Computed values

formula, symmetry, method, formation energy [eV per atom]
yttrium zinc nickel germanide (YZnNiGe2), #119, PET-OMat-S (machine-learned potential), -0.56